According to LDA, ZrGeO4 (space group Cmmm) (-1.5% biaxial strain in the (010) plane) has a strain-induced change in total energy of 10.79 meV per atom and a mean in-plane normal stress in the tension-positive convention of -10.90 GPa. According to HSE06, tetragonal Hf$_{2}$Nb$_{2}$Zn (space group I4/mmm) has a mean atomic volume of 19.0 Å^3/atom. According to r2SCAN, orthorhombic K$_{2}$PdF$_{3}$Cl (space group Amm2) has a lowest Γ-point phonon frequency excluding acoustic modes (imaginary reported as negative) of 68.93 cm-1, a relative permittivity ε$_{r}$ (electronic contribution, averaged over directions) of 2.497 and a n$_{∞}$ (orientational average) of 1.580. At the HSE06 level, tetragonal HfCo$_{3}$Al$_{2}$ (space group P4/mmm) shows a ΔE$_{f}$ of -0.27 eV atom⁻¹. According to PBEsol, tetragonal PdCo$_{8}$ (space group I4/mmm) has a mean atomic volume of 11.0 Å^3/atom. According to r2SCAN, tetragonal TiHfSb (space group I4/mmm) (same cell size and shape as TiTaSb) has a density of states within about 0.2 eV of the Fermi energy of 0.882 states/eV per atom. According to r2SCAN, monoclinic Ag$_{2}$Sb (space group C2/c) has a bulk modulus B$_{0}$ of 74 GPa. At the PET-MAD-S 1.6 (machine-learned potential) level, In3Ga3P4Sb2 (space group P3m1) (on the lattice of In3Ga3As4Sb2) shows a lowest Γ-point phonon frequency excluding acoustic modes (imaginary reported as negative) of 30.22 cm-1. At the HSE06+BSE level, gamma-TeO2 (space group P212121) shows a n at 589 nm including e–h interaction of 2.414. Experiment gives TeO2 (P41212) a refractive index of 2.27 (at 633 nm). At the r2SCAN level, monoclinic SrV$_{2}$O$_{6}$ (space group C2/m) (P = 4 GPa) shows a lowest Γ-point phonon frequency excluding acoustic modes (imaginary reported as negative) of 102.2 cm-1, a relative permittivity ε$_{r}$ (electronic contribution, averaged over directions) of 4.801 and a n$_{∞}$ (orientational average) of 2.191. According to MACE-MPA-0 (machine-learned potential), rhombohedral Ta$_{2}$W$_{3}$Ni (space group R$\bar{3}$m) has a ΔE$_{f}$ of 0.00 eV atom⁻¹. According to PBEsol, triclinic TaP$_{2}$ (space group P$\bar{1}$) has an elastic-constant Debye temperature T$_{D}$ of 492.4 K.